[DFT (r2SCAN)] an extra O atom in amorphous Ta4N5, mean over cells, at the most stable site (remark: a most stable site has a host atom moved to another place, and a lower one may have been missed; a learned potential made the glass): nearest-neighbour count of O = 3.7